Calculated properties

GGA-PBEsol predicts that TiCsO6I [P312] ((0001) plane strained biaxially by -3%, remaining dimensions unchanged) has an ε(0) of 9.8.
GGA-PBEsol predicts that matlockite-type BaFCl [P4/nmm] (+2.4% shear strain between [001] and [110]) has an ε(0) of 9.0.
r²SCAN gives AgCNS [R3m] (under uniaxial strain of +1.5% in the [1-100] direction, other dimensions fixed) an ε(0) of 6.2.
GGA-PBEsol gives AlGaB2AsP3 [Pm] (remark: doubtful) an ε(0) of 11.6.